Calculated properties

HSE06 on r2SCAN geometries run on amorphous In-Zn-O with In:Zn = 1:5, O atom (bonded to 2 In and 2 Zn; 2.71 Å from the defect) at an O vacancy (charge 0; the missing O was bonded to 4 Zn; nearest metals Zn at 1.7 Å, Zn at 1.9 Å, Zn at 2.1 Å, Zn at 2.8 Å and Zn at 2.9 Å) (remark: such values missed their lab check; a learned potential made the glass; it may ionize in a larger cell) finished: ¹⁷O quadrupolar coupling constant C_Q = 3.44 MHz
optB88-vdW//rev-vdW-DF2 run on the reaction SiH3Br* → SiH2Br* + H* on Si-terminated Mo5Si3(110) (remark: the same calculation in rev-vdW-DF2 missed its lab check; the barrier may be too low, as DFT didn't follow the whole path; it probably has a faster way to split) finished: activation energy from the adsorbed reactant = 0.00 eV, Ea,app (from the gas-phase reactant) = -1.23 eV
r2SCAN run on ScAl3 in Pm-3m, substrate-free layer, 1.18 nm thick, parallel to the (111) plane, 5 atomic layers, with 3.5 F atoms/nm² adsorbed in an ordered layer on the top face (remark: not checked against measurements) finished: energy of adsorption per fluorine atom from 1/2 F2, negative when bound, neglecting zero-point vibrations = -4.64 eV
harmonic transition-state theory on rev-vdW-DF2 run on CH3CHCH(a) → CH2CHCH(a) + H(a) on HfN(100)-Hf/N (remark: this method missed its lab check on barriers; the program warned about an electronic state) finished: log10 of the forward rate coefficient in s⁻¹ at 200 °C = 0.7, log10 of the forward rate coefficient in s⁻¹ at 300 °C = 2.6, log10 of the forward rate coefficient in s⁻¹ at 400 °C = 4.0, lg(k_rev/s⁻¹) at 300 °C, site-normalised, unit coverages = 0.9
r2SCAN ΔSCF on r2SCAN+rVV10 geometries run on a-Al2O3 (7.2 OH/nm²), Al atom (bonded to C and 2 Cl, and to O of the surface) of intact adsorbed AlMeCl2, coverage 0.90 per nm² (remark: not checked against measurements; one small patch, and a learned potential made the glass; the surface is metastable, as it has a lower form) finished: core-level Al 2p3/2 binding-energy shift (relative to Al bonded to C and 2 Cl in gaseous AlMeCl2) = -1.99 eV, initial-state part of the Al 2p3/2 shift (relative to Al bonded to C and 2 Cl in gaseous AlMeCl2) = -1.10 eV, final-state (screening) part of the Al 2p3/2 shift (relative to Al bonded to C and 2 Cl in gaseous AlMeCl2) = -0.89 eV
r2SCAN+rVV10 run on layered hexagonal (held flat) Al0.75Sc0.25N with Y on 16.7% of the cation sites, stress-free, one quasi-random Al28Sc12Y8N48 cell finished: cell volume divided by the number of cation sites = 23.67 Å3, c/a ratio = 1.265
HSE06 on r2SCAN geometries run on amorphous In-Ga-Zn oxide (In:Ga:Zn = 2:1:2), O atom (neighbours Ga at 1.96 Å (which has 4 O), Ga at 1.97 Å (5 O), In at 2.43 Å (6 O), In at 2.44 Å (7 O); 2.55 Å from the defect) at interstitial H (charge -1; as H on metal; nearest metals Ga at 1.7 Å, In at 1.9 Å, In at 3.0 Å, Ga at 3.0 Å and In at 3.2 Å) (remark: such values missed their lab check; a learned potential made the glass; usually not the lowest form at this charge) finished: ¹⁷O quadrupolar coupling constant C_Q = -3.02 MHz, electric field gradient asymmetry parameter = 0.63
rev-vdW-DF2 run on clean Mo(110), ordered monolayer of the thiol C18H38S (R-SH → RS* + ½ H2, R = octadecyl) (remark: this kind of calculation missed its lab check) finished: surface density that minimises the energy per adsorbed molecule (3.58, 4.09 and 4.77 compared) = 3.58 molecules/nm²
optB88-vdW//rev-vdW-DF2 run on atomic H adsorbed on Rh(111) precovered with 7.0 Cl per nm², 1.01 nm² cell (remark: the same calculation in rev-vdW-DF2 missed its lab check on clean surfaces) finished: energy of formation from H2(g) = -0.18 eV, change in E_ads with respect to the pristine surface (positive = less strongly bound) = 0.28 eV
rev-vdW-DF2 run on surface reaction Mo(NH)Cl(ads) → MoCl(ads) + NH(ads) on Mo/N-terminated β-Mo2N(001) finished: d(Mo–N) at the transition state for the bond being cleaved = 2.78 angstrom, TS imaginary mode frequency with a frozen slab (absolute value) = 299 cm^-1, total net Bader charge of the adsorbed species in the TS geometry = -0.78 e, zero-point energy correction to the forward activation energy = -0.03 eV
rev-vdW-DF2 run on the reaction Ru(acac)2(CO)* → Ru(acac)(CO)* + acac* on Al-terminated RuAl(100), acac: acetylacetonate (remark: this method missed its lab check; no saddle was found on the path) finished: E_max(proposed path) − E(adsorbed reactant) = 0.35 eV
ωB97M-V//ωB97X-D3(BJ) run on gaseous PH2Ph, name: phenylphosphine (remark: not checked against measurements) finished: vertical ionization potential = 9.22 eV, IE_ad = 8.33 eV
PBE0-D3(BJ)//ωB97X-D3(BJ) run on gas-phase dissociative electron attachment e⁻ + GeEt3Cl → GeEt3⁻ + Cl (remark: not checked against measurements) finished: thermochemical onset at 0 K = 3.29 eV
r2SCAN+rVV10 run on HfO2 (Pca2₁), (001) film at -1% biaxial strain (remark: not checked against measurements) finished: mean static dielectric constant at fixed strain = 20.1, out-of-plane static dielectric constant at fixed strain = 20.8, ε∞ (mean) = 4.74, static relative permittivity εr along the long axis a at constant strain = 18.0, κ along b (static, fixed strain) = 21.6, κ along the polar axis c (static, fixed strain) = 20.8
r2SCAN+rVV10 run on substrate-free ZrO2 film with a thickness of 8 cation layers, cut parallel to the (011) plane of the polar Pca21 crystal, polar axis c, 1×2 cell, with 1 × (O²⁻ added on the positive face and O²⁻ taken off on the negative face) per 76 Å² cell (remark: not checked against measurements) finished: surface stress f along the 5.27 Å cell axis (f > 0 for tension) = -0.52 N/m, tension-positive surface stress at right angles to the cell's 5.27 Å side = 5.10 N/m, magnitude of the surface shear stress along the 5.27 Å cell edge = 0.26 N/m
r2SCAN+rVV10 run on H-covered Si(001)-2×1 with rebonded SB steps, reaction H* + H* → H2(g) (recombinative desorption) at two neighbouring rebonded atoms at a step's foot (Si-H and Ge-H), 4.73 nm² cell (remark: this method missed its lab check on barriers) finished: activation energy Ea = 2.00 eV, reverse activation barrier measured from the adsorbed final state = 0.03 eV, overall barrier height, largest energy difference between any state and a later, higher one, counting desorption = 2.01 eV
rev-vdW-DF2 run on Si-terminated tetragonal MoSi2(112) with subsurface interstitial O, 1.2 O atoms/nm², most stable site 2.15 to 4.3 Å deep (remark: this method missed its lab check on pure metals) finished: energy of absorption of oxygen with respect to gaseous H2O minus H2 (negative when exothermic) = 2.46 eV, energy relative to adsorbed O = 3.39 eV
r2SCAN with HSE06 band edges run on ordered Hf0.5Zr0.5O2 in P-1, Zr-site Bi, an ordered alloy (remark: this method missed its lab check on levels) finished: zero-phonon line for electron capture in charge state +1 = 3.42 eV, Franck–Condon relaxation energy on electron trapping by the +1 charge state = 0.96 eV, average phonon energy ⟨ħω⟩ for electron trapping at a defect of charge +1 = 76 meV, lower bound to the Huang-Rhys S factor for electron capture at a centre in charge state +1 = 12.5, classical ΔEb for nonradiative electron capture at charge +1 = 1.59 eV, emission FWHM at 300 K for electron capture in charge state +1 = 0.67 eV
LAK on r2SCAN geometries run on amorphous 2:3:1 indium-gallium-zinc oxide, Ga atom (bonded to 4 O; 3.26 Å from the defect) at interstitial H (charge +1; as a hydroxyl; nearest metals Ga at 2.6 Å, Zn at 2.6 Å, Ga at 2.6 Å, Ga at 2.9 Å and Ga at 3.3 Å) (remark: such values missed their lab check; a learned potential made the glass) finished: C_Q (e²qQ/h) of ⁷¹Ga = 16.0 MHz
r2SCAN-D4//ωB97X-D3(BJ) run on gas-phase dissociative electron attachment e⁻ + HfMeCl2 → HfCl2 + CH3⁻ (remark: not checked against measurements) finished: thermochemical onset at 0 K = 3.32 eV
ωB97M-V/SMD//B3LYP-D4 run on the aqueous cleavage of the Si-N bond of Si(OH)3-NH2 (a cluster model of silicon nitride) by H3PO4 with H3O⁺, 3 further explicit waters, etchant at 1 mol/L, its parts already together, associative path (remark: this method missed its lab check) finished: electronic energy change on forming the reactant complex from the isolated reactants = -89.0 kJ mol⁻¹, ΔE_elec of TS1 (Si-O formation) vs. separated reactants = -89.7 kJ mol⁻¹, ΔEel(separated reactants → intermediate adduct) = -120.5 kJ mol⁻¹, ΔE(TS2, Si–N cleavage + H transfer) vs. separated reactants = -79.4 kJ mol⁻¹, product complex (PC) electronic energy relative to infinitely separated reactants = -155.2 kJ mol⁻¹
r2SCAN on r2SCAN+rVV10 geometries run on OSG (SiCOH) with one methyl group per three Si atoms (modeled as Si30C10O55H30), one HCl molecule, at one cell's lowest site, centred 2.93 Å from the nearest atom of the undisturbed glass, closest contact H to O 1.93 Å (remark: not checked against measurements; the glass is a bond-switching model) finished: ΔE_sol (free gas → dissolved state, negative if exothermic) = -0.23 eV
r2SCAN run on intrinsic (111) stacking fault in compositionally disordered zinc-blende In0.5Al0.5P, without segregation finished: normal displacement across the fault (positive for expansion) = 0.021 angstrom
optB88-vdW//rev-vdW-DF2 run on the reaction CH3C(O)CC(CH)O* + O* → CH2C(O)CC(CH)O* + OH* on Ir(211) (remark: the same calculation in rev-vdW-DF2 missed its lab check) finished: E_act vs. separately adsorbed reactants = 1.32 eV
dielectric-dependent range-separated hybrid r2SCAN run on zirconium adatom on free-standing single-layer 1T-ZrS2 (remark: such values missed their lab check) finished: double donor level (2+/1+) above Ev = 1.41 eV, double donor level (2+/1+) below Ec = 1.45 eV, absolute (+2/+1) transition level (vacuum level = 0) = -6.10 eV, donor level (1+/0) above Ev = 1.82 eV, donor level (1+/0) below Ec = 1.04 eV, absolute (+1/0) transition level (vacuum level = 0) = -5.69 eV
ωB97M-V/C-PCM//B3LYP-D4 run on H3O⁺-mediated Si–O bond hydrolysis in Si(OH)3–OSi(OH)3 (SiO2 cluster model) in aqueous solution, 3 further explicit waters, etchant at 1 mol/L, associative path (remark: this method missed its lab check; probably too high, as the hydronium must stay beside the bond) finished: largest free energy barrier at 25 °C measured from the reactants or any preceding minimum = 87.2 kJ mol⁻¹, log10 of the reaction rate per bond in 1/s from the Eyring equation at 25 °C with 1 M etchant = -2.5
rev-vdW-DF2 run on Ta(CH3NCH2)(N(CH3)2)4 adsorbed on N-terminated ε-TaN(10-11) (remark: some starts fell apart, so it may be short-lived) finished: shortest adsorbate-to-substrate Ta–N bond distance = 2.10 angstrom, minimum Ta-Ta bond length between adsorbate and surface = 3.30 angstrom, shortest adsorbate-to-substrate C–Ta bond distance = 2.31 angstrom, shortest adsorbate-to-substrate N–Ta bond distance = 2.11 angstrom, shortest adsorbate-to-substrate H–Ta bond distance = 2.18 angstrom, d_max(Ta-N) within the adsorbate = 2.56 angstrom
transition-state theory on r2SCAN+rVV10 run on Si2N2O in the amorphous state, reaction Si-O + HF → Si-F + H-O of one molecule with one Si-O bond, at one 1.63 Å bond picked for a low transition state, with the attacked Si bonded to 3 O and 1 N, and the leaving O to 2 Si at an angle of 122° to the bond (remark: not checked against measurements; a learned potential made the glass; the attacked bond doesn't fully break; no tunnelling or back reaction) finished: log₁₀ A (pre-exponential factor A in s⁻¹, with zero-point correction, 25 °C) = 13.6, log₁₀ of the elementary-step rate constant in s⁻¹ once the molecule has reached the bond, at 400 °C = 6.2, common logarithm of the rate per bond in s⁻¹ at sorption equilibrium with 1 bar of gas at 400 °C = 3.6, log₁₀ A (pre-exponential factor A in s⁻¹, with zero-point correction, 400 °C) = 12.9, log₁₀ of the elementary-step rate constant in s⁻¹ once the molecule has reached the bond, at 900 °C = 8.8, common logarithm of the rate per bond in s⁻¹ at sorption equilibrium with 1 bar of gas at 900 °C = 4.5
PBEsol run on wurtzite ZnO with titanium substituted on 2.08% of cation sites and a compensating cation-vacancy concentration of 2.08% of cation sites, stress-free, one quasi-random Zn46TiO48 cell (remark: not checked against measurements) finished: thickness-mode electromechanical coupling coefficient kt² = 6.8 %
optB88-vdW//r2SCAN+rVV10 run on clean W(110), reaction HfI4 → HfI3* + I* at a full inhibitor layer of butanethiol (bound by BuSH → C4H9* + S* + ½ H2; 2.7 per nm²), 1.48 nm² cell (remark: not checked against measurements; the inhibitors move aside, over an unknown barrier) finished: ΔEr for forming the adsorbed products from the non-interacting reactants = -1.32 eV
HISS run on V_O near the Si4O5N2/Si(001) interface, 1.9 Å into the amorphous Si4O5N2 from interface 1, total charge 0, reaction: Si-Si + H2 → Si-H + H-Si (remark: one path at one site in one model; not checked against measurements) finished: initial-state energy relative to the isolated neutral site and gas-phase H2 = 0.38 eV, apparent reaction barrier measured from the isolated neutral site and gaseous H2 = 2.38 eV, final-state energy relative to the isolated neutral site and gas-phase H2 = 0.02 eV
r2SCAN on r2SCAN+rVV10 geometries run on α-cristobalite SiO2 (101) with silanol number αOH = 4.9 nm⁻² (single silanols), O atom (in CH3O3S; bonded to S; accepting 2 H bonds from O) of the adsorbed product of the step OH* + MeSO3H → O3SMe* + H2O, coverage 0.61 per nm² (remark: the product may have lower forms) finished: net Bader charge of the oxygen atom in the ground state = -1.36 e, final-state Bader charge of O, including the core-hole charge = -0.76 e, increase in the adsorbate's Bader electron population with the core hole (an overestimate of the charge transfer) = 0.11